Within r²SCAN, an O atom (bonded to 3 In at 2.07 to 2.08 Å) in amorphous InGaZnO₄ with a low mass density of 4.75 g cm⁻³ (sample 5, generated by quenching, no defect introduced) (remark: such values missed their lab check; a learned potential made the glass) is found to have a ¹⁷O C_Q of 3.60 MHz and a quadrupolar asymmetry parameter ηQ of 0.32.